1. BaCaCuGe (R3m): GGA-PBEsol DOS within ~0.2 eV of E_F 0.869 states/eV per atom, avg. Fermi velocity v_F 2.653 10⁵ m/s, isotropic shear modulus μ (Hill approximation) 9.72 GPa, Young's modulus (Voigt–Reuss–Hill average) 25.27 GPa, elastic stiffness c11 58.06 GPa, elastic stiffness c12 9.03 GPa
2. SnTi2CGe2 (I-4m2): HSE (remark: doubtful: it relaxed to a cell whose proportions differ from the given one's by over 8%) DOS within ~0.2 eV of E_F 0.355 states/eV per atom